Simulation summary

clean (110) surface of InP, Si atom (bonded to N and 3 C) of intact adsorbed SiMe3(NMe2), coverage 0.68 per nm²; r2SCAN+rVV10; bond distance R(Si–N): 1.82 Å; shortest Si-C bond distance: 1.86 Å; longest Si–C bond length: 1.87 Å; height relative to the topmost heavy atom of the surface before adsorption: 3.2 Å
wurtzite AlN (P6₃mc), lithium–silicon complex (Li_Al–Si_Al), charge 0, C1 symmetry; PBEsol at r2SCAN's lattice; minimum Si-N bond distance at the defect site: 1.717 Å; average distance between the defect Li atom and 3 neighboring N atoms: 1.985 Å